{"compound": "Al + Hf system (two neutral atoms in free space)", "system": "lowest electronic state found, relative to the separated-atom limit", "method": "scalar-relativistic PBE0", "remark": "not checked against measurements; lacks spin-orbit coupling, which matters here", "interaction energy (1.5 Å apart) [eV]": 14.08, "interaction energy (1.6 Å apart) [eV]": 9.309, "interaction energy (1.8 Å apart) [eV]": 3.754, "interaction energy (2 Å apart) [eV]": 1.075, "interaction energy (2.2 Å apart) [eV]": -0.668, "interaction energy (2.4 Å apart) [eV]": -1.550}
{"compound": "an isolated pair of neutral Cl and W atoms", "system": "lowest electronic state found, relative to the separate atoms", "method": "scalar-relativistic ωB97M-V", "remark": "not checked against measurements; lacks spin-orbit coupling, which matters here", "interaction energy (1.6 Å apart) [eV]": 5.569, "interaction energy (1.8 Å apart) [eV]": -0.788, "interaction energy (2 Å apart) [eV]": -3.334}
{"compound": "an isolated pair of neutral Ti and Sr atoms", "system": "lowest electronic state found, relative to the separate atoms", "method": "scalar-relativistic PBE0", "remark": "not checked against measurements", "interaction energy (0.25 Å apart) [eV]": 8854.7, "interaction energy (0.3 Å apart) [eV]": 5830.7, "interaction energy (0.35 Å apart) [eV]": 4036.7, "interaction energy (0.4 Å apart) [eV]": 2766.9, "interaction energy (0.45 Å apart) [eV]": 1961.2, "interaction energy (0.5 Å apart) [eV]": 1438.9}
{"compound": "Tc + Rh system (two neutral atoms in free space)", "system": "lowest electronic state found, relative to the separated-atom limit", "method": "scalar-relativistic CCSD(T)", "remark": "not checked against measurements", "interaction energy (0.45 Å apart) [eV]": 3811.9, "interaction energy (0.5 Å apart) [eV]": 2784.5, "interaction energy (0.6 Å apart) [eV]": 1587.7, "interaction energy (0.7 Å apart) [eV]": 933.8, "interaction energy (0.8 Å apart) [eV]": 540.6, "interaction energy (0.9 Å apart) [eV]": 314.7}
{"compound": "Kr + Ag system (two neutral atoms in free space)", "system": "lowest electronic state found, relative to the separated-atom limit", "method": "scalar-relativistic r2SCAN", "remark": "not checked against measurements", "interaction energy (0.3 Å apart) [eV]": 10187.8, "interaction energy (0.35 Å apart) [eV]": 6895.4, "interaction energy (0.4 Å apart) [eV]": 4897.1, "interaction energy (0.45 Å apart) [eV]": 3451.5, "interaction energy (0.5 Å apart) [eV]": 2478.8, "interaction energy (0.6 Å apart) [eV]": 1389.9}
{"compound": "Y + Bi system (two neutral atoms in free space)", "system": "lowest electronic state found, relative to the separated-atom limit", "method": "scalar-relativistic MP2", "remark": "not checked against measurements", "interaction energy (0.5 Å apart) [eV]": 3781.7, "interaction energy (0.6 Å apart) [eV]": 2092.8, "interaction energy (0.7 Å apart) [eV]": 1237.4, "interaction energy (0.8 Å apart) [eV]": 750.0, "interaction energy (0.9 Å apart) [eV]": 465.7, "interaction energy (1 Å apart) [eV]": 298.9}
{"compound": "Mg + Ni system (two neutral atoms in free space)", "system": "lowest electronic state found, relative to the separated-atom limit", "method": "scalar-relativistic Hartree-Fock", "remark": "not checked against measurements", "interaction energy (0.45 Å apart) [eV]": 906.8, "interaction energy (0.5 Å apart) [eV]": 668.0, "interaction energy (0.6 Å apart) [eV]": 384.7, "interaction energy (0.7 Å apart) [eV]": 235.1, "interaction energy (0.8 Å apart) [eV]": 145.1, "interaction energy (0.9 Å apart) [eV]": 88.98}
{"compound": "Ca + V system (two neutral atoms in free space)", "system": "lowest electronic state found, relative to the separated-atom limit", "method": "scalar-relativistic Hartree-Fock", "remark": "not checked against measurements", "interaction energy (0.5 Å apart) [eV]": 925.2, "interaction energy (0.6 Å apart) [eV]": 543.9, "interaction energy (0.7 Å apart) [eV]": 314.4, "interaction energy (0.8 Å apart) [eV]": 188.2, "interaction energy (0.9 Å apart) [eV]": 122.7, "interaction energy (1 Å apart) [eV]": 82.04}